First-principles data

orthorhombic Ag2CrO4; r2SCAN+rVV10; formation energy -1.19 eV atom⁻¹; vs observed: formation enthalpy -731.74 kJ/mol (298 K)
GeSe (space group No. 36); r2SCAN+rVV10; formation energy -0.21 eV atom⁻¹; vs observed: GeSe (Pnma): formation enthalpy -50.3 kJ/mol (298.15 K)
LaGaSb2 (space group No. 20); r2SCAN+rVV10; formation energy -0.83 eV atom⁻¹
La2GeI2 (space group No. 166); rev-vdW-DF2; formation energy -1.30 eV atom⁻¹
V2Re2RuSi (space group No. 65); DFT (PBEsol); formation energy -0.44 eV atom⁻¹
half-Heusler LiCdSb; r2SCAN+rVV10; formation energy -0.45 eV atom⁻¹
Ti3AlH (space group No. 221); r2SCAN meta-GGA; formation energy -0.41 eV atom⁻¹
BaIr3Zn2 (space group No. 191); DFT (PBE); formation energy -0.18 eV atom⁻¹
MoSeS (space group No. 187); HSE06+D3; formation energy -0.84 eV atom⁻¹
BaLaIn2 (space group I4/mmm); r2SCAN meta-GGA; formation energy -0.57 eV atom⁻¹
In2Si2O7 (space group C2/m); HSE06 hybrid DFT; formation energy -2.35 eV atom⁻¹
LaTcGe (space group P4/nmm); r2SCAN meta-GGA; formation energy -0.55 eV atom⁻¹
vacancy-ordered double perovskite Cs2HfBr6 (space group Fm-3m); r2SCAN meta-GGA; formation energy -1.93 eV atom⁻¹; vs observed: formation enthalpy -1793 kJ/mol (298 K)
SrSbSeF (space group No. 12); rev-vdW-DF2; formation energy -2.09 eV atom⁻¹
Y4P3 (space group No. 221); r2SCAN meta-GGA; formation energy -1.54 eV atom⁻¹
HgPb3 (space group Pm-3m); r2SCAN meta-GGA; formation energy 0.02 eV atom⁻¹
Rh2TaSn (space group No. 139); DFT (PBEsol); formation energy -0.47 eV atom⁻¹
Li6Zn2O5 (space group No. 12); r2SCAN+rVV10; formation energy -1.87 eV atom⁻¹
AgErTe2 (space group No. 113); r2SCAN+rVV10; formation energy -1.05 eV atom⁻¹
Na2Ta4O11 (space group No. 167); r2SCAN meta-GGA; formation energy -2.99 eV atom⁻¹
SrAu2O2 (space group I41/amd); r2SCAN meta-GGA; formation energy -1.23 eV atom⁻¹
BiAlO3 (space group No. 63); HSE06 hybrid DFT; formation energy -1.83 eV atom⁻¹
AlAsO3 (space group No. 162); r2SCAN+D4; formation energy -2.31 eV atom⁻¹
Ba3B2S6 (space group No. 167); r2SCAN+rVV10; formation energy -1.66 eV atom⁻¹
chalcopyrite ZnGeAs2 (space group No. 122); HSE06 hybrid DFT; formation energy -0.23 eV atom⁻¹; vs observed: formation enthalpy -73.2 kJ/mol, or -0.19 eV/atom
BaPbP2S6 (space group No. 7); r2SCAN meta-GGA; formation energy -0.96 eV atom⁻¹
Ca2HfTiO6 (space group No. 14); r2SCAN meta-GGA; formation energy -3.54 eV atom⁻¹
monoclinic AlNbO4; r2SCAN meta-GGA; formation energy -3.09 eV atom⁻¹
CsSb5Te8 (space group C2/m); r2SCAN+rVV10; formation energy -0.26 eV atom⁻¹
Li9MgB9 (space group Cm); r2SCAN meta-GGA; formation energy -0.19 eV atom⁻¹
Sc2PS (space group No. 166); r2SCAN meta-GGA; formation energy -1.97 eV atom⁻¹
SnTe (space group No. 166); r2SCAN meta-GGA; formation energy -0.26 eV atom⁻¹; vs observed: SnTe (NaCl structure (B1), Fm-3m): formation enthalpy -61.2 kJ/mol (298 K)